Calculated properties

Calculations on ordered Hf₀.₂₅Zr₀.₇₅O₂ (space group I4̄2m, No. 121) with r2SCAN yield an elongation of the Wulff polyhedron of 1, a flatness of the Wulff construction of 1.183, an area-weighted mean surface energy from the Wulff construction of 1.37 J/m^2, an E_f of a 5 nm nanoparticle of -3.599 eV atom⁻¹ and a sphericity Ψ of the equilibrium particle shape of 0.92. With r²SCAN+rVV10, we obtain for SnZr₄S₈ (space group R3̄m, No. 166) a net magnetization of 0.00 μ_B/atom. With r2SCAN, we obtain for TaScO₄ (space group I4₁md, No. 109) a net magnetization of 0.00 μ_B/atom. Calculations on the (01-12) surface of Zn2Fe3CrO8 (space group R-3m) with r²SCAN+U yield an energy of adsorption of H₂O at a metal or metalloid ion site of -1.34 eV, an energy of adsorption of CO at a metal or metalloid ion site of -0.64 eV and a cation-site adsorption energy of CO relative to that of H₂O of 0.69 eV. Calculations on SnZnMgO₄ (space group P4₁22, No. 91) with r2SCAN yield a bulk modulus K of 156 GPa. Calculations on Ti₃S (space group Cmcm, No. 63) with r2SCAN yield a ΔEf of -0.92 eV atom⁻¹. With the study of a defect (r²SCAN+rVV10, against HSE06's band edges, with one trapped carrier's self-interaction removed), we obtain for N on Se's site in Cd5SeS4 (space group R3m) a defect formation energy (DFE) with EF at the center of the band gap, under defect-favoring growth conditions of 2.71 eV. Calculations on the (112) surface of La3Cu4Si4 (space group Immm) with r2SCAN yield an E_surf of 1.25 J/m^2.